HfS<sub>2</sub> (P-3m1) with 2.08% of the Hf sites occupied by Nb (3.1×10²⁰ cm⁻³), bulk layered crystal, periodic array of neutral dopants, at the undoped r2SCAN+rVV10 lattice, site symmetry 2/m, no spin-orbit coupling / r2SCAN on r2SCAN+rVV10 geometries (remark: not checked against measurements; another form is close in energy, and other methods may prefer it) / calculated mean energy of the lowest majority-spin impurity band in the gap above the valence band edge: 0.78 eV / calculated bottom of the lowest-lying majority-spin impurity band within the bandgap, relative to the VBM: 0.69 eV / calculated top of the lowest majority-spin impurity band in the gap above the valence band edge: 0.83 eV / lowest in-gap impurity-band filling (majority spin): 100 % / Nb character of the lowest majority spin in-gap impurity band: 60 % / percentage of the lowest majority-spin in-gap impurity band on the neighbors of Nb: 17 %